Calculated properties

Calculations on interstitial O at the coincidence interface of RuAl(110) with O-terminated α-quartz SiO2(0001) (solute coverage 1 atom per 1.26 nm², 10:6 coincidence cell, 0° rotation, SiO2 strained 1.1% and -1%) with r2SCAN meta-GGA (remark: not checked against measurements; an idealized interface, with no sites tried inside the SiO2; the partner has distorted; may not be fully relaxed; the host has moments that may be an artifact; the interface was relaxed in a higher electronic state; the conductor would break within itself first; the fracture surfaces are metastable; the bare oxygen-rich face may have a lower form) yield a free-surface segregation energy from an interstitial site in bulk RuAl (negative if bound) (solute on the RuAl fracture surface) of -4.08 eV.